- Sc4Ir3Hg2 (space group No. 139), (001) surface: DFT (r2SCAN) (remark: on (001), nearest to Hg) barrier to splitting gaseous H2 in r2SCAN 1.49 eV, transition-state energy for splitting H2 in r2SCAN 1.49 eV, energy of H2's fragments side by side in r2SCAN 1.00 eV
- SrThO3 (space group R3c): DFT (r2SCAN) least principal strain coefficient in a field along the polar axis -2.8 pC/N, largest coupling of a shear thickness vibration 1.9 %, largest transverse coefficient e31,f of a clamped film 0.63 C/m², largest harvesting figure e31,f²/ε 2.6 GPa
- Y3TiO6 (space group Ia-3): r²SCAN+U (remark: the magnetic order is undecided) net magnetic moment 0.1 μB per atom
- RhCu2Be3 (space group P4/mmm), (110) surface: DFT (r2SCAN) surface energy 2.0 J/m²